Computed values

## C (carbon) (No. 227), zirconium at a substitutional site (ZrC), charge -1, spin 1/2, about D2d symmetry, nucleus: C with 4 C at 1.48 to 1.57 Å, 2.61 Å from the atom with the most spin, mean of 8 alike
DFT-HSE06 results
¹³C hyperfine A-tensor eigenvalue closest to zero: 51.2 MHz
intermediate-magnitude principal value of the ¹³C hyperfine tensor: 51.3 MHz
¹³C hyperfine principal value Azz (largest in magnitude): 54.3 MHz
core contribution to A_iso(¹³C): 0.48 MHz

## Si(110) with a monolayer of H (one on each outermost Si atom), etch step (*Si)(*SiH)2SiF + HF(g) + NH3(g) → (*SiH)2SiF2 + *SiH + NH3(g) (HF breaking the Si-Si back bond, with NH3 as the proton's relay), supercell cross-section 1.25 nm²
rev-vdW-DF2//r²SCAN+rVV10 results
remark: not checked against measurements
ΔE_ads of the co-adsorbed reactant pair (negative if favorable): -0.96 eV
ΔE (separated reactants → separated products): -0.89 eV
relative energy of the adsorbed product state (separated reactants = 0): -1.09 eV
energy required to desorb the volatile reaction product: 0.20 eV

## monoclinic hafnium(IV) oxide (No. 14), nitrogen-barium pair (NO–BaHf), charge -1, on the O site with 3 Hf at 2.04 to 2.14 Å, atom: N with 1 O at 1.50 Å, 3 Hf at 2.06 to 2.50 Å and 1 Ba at 2.66 Å, part of the defect
PBEsol ΔSCF on r²SCAN geometries results
remark: such values missed their lab check
N 1s BE shift referenced to the nitrogen-on-oxygen defect with charge -1: 2.47 eV

## Cl_i in a-In-Ga-Zn-O (In:Ga:Zn = 1:4:1), averaged over sites
HSE06 (relaxed in HSE06) results
remark: a learned potential made the glass; not checked against measurements; a lower hop is often missed; one hop doesn't show how mobile it is
lowest Cl hopping barrier, q = -1: 1.46 eV